Calculated properties

crystal  symmetry  system  theory  remark  result
ordered Na₀.₅Li₀.₅I₃O₈  P4̄  at 2.5 GPa  DFT-PBE  -  unit cell dimension a 7.834 Å; c-axis lattice parameter 5.807 Å; D_calc 4.881 g/cm3; mean distance to the closest neighbouring atom 1.895 Å; d_min(Na–first shell) 2.297 Å; d_max from Na to its first coordination shell 2.297 Å
ordered Sn₀.₁₂₅Ge₀.₇₅Si₀.₁₂₅  Cm  -  LAK  doubtful: the gap is so narrow that the bands may be crossed or inverted  calculated direct gap Eg,dir 0.085 eV
TiBiSc₂O₆  R3  lattice fixed to that of TiBiFe₂O₆  LAK  -  magnetic moment 0.10 μB/atom
ordered NiSi₀.₇₅Ge₀.₂₅  Pm  -  RPBE  -  density of states within about 0.2 eV of the Fermi energy 0.302 states/eV per atom
TiVSi2  Pmmm  -  rSCAN  doubtful: it includes the strain energy of another functional's geometry  formation energy per atom -0.42 eV/atom
ordered Mg₀.₇₅Cd₀.₂₅  Pm3̄m  -  r2SCAN+rVV10  -  density of states within about 0.2 eV of the Fermi energy 0.377 states/eV per atom; average electron speed at the Fermi level 10.95 10⁵ m/s; Hill shear modulus 18.01 GPa; E_Hill 47.67 GPa; elastic stiffness coefficient c11 58.14 GPa; elastic stiffness coefficient c12 38.42 GPa
Ba₃Pb₂  P4₃2₁2  -  PET-OMAD-S (machine-learned potential)  -  average volume per atom 39.8 A^3/atom
TiWVC₂  R3m  -  DFT-PBEsol  -  formation energy per atom -0.52 eV/atom
In₂Y₃Al₃N₈  Pm  -  DFT-PBE  -  hole eff. mass (directional harmonic avg.) 1.361 m₀
Ga₂SbBi  R3m  lattice fixed to that of Al₂SbBi  WC  -  calculated bandgap 0.00 eV
ordered Cd₀.₅Zn₀.₅O  P4̄m2  (100) biaxial strain, ε = -1%  DFT-PBEsol  -  strain energy per atom 1.472 meV per atom; ⟨σ∥⟩ (tension positive) -1.531 GPa
Pb₂SnSe₃  Immm  -  PET-MAD-S 1.6 (machine-learned potential)  -  frequency of the lowest Γ-point optical mode (negative values denote imaginary frequencies) -75.38 1/cm